| Formula | Symmetry | Theory | Density of states within about 0.4 eV of the Fermi level [states/eV per atom] | Spin polarisation near the Fermi level [%] | Largest spin moment on one atom [μB] | Energy of mixing from Ru3HgC and Ru3HgB in the Pm-3m structure [meV/atom] |
|---|---|---|---|---|---|---|
| Ru9Hg3B2C | P-3m1, trigonal | GGA-PBE | 1.092 | -17.07 | 0.546 | 1.131 |